Computed values

Formula	Space group	Method	Refractive index n_b at 589 nm	n(589 nm) at 46° from the a axis	Refractive index at 21° from [001] at a wavelength of 589 nm
Co2F6K	C2/m, no. 12	r²SCAN+U shifted to the HSE06 gap	0.94	1.50	1.60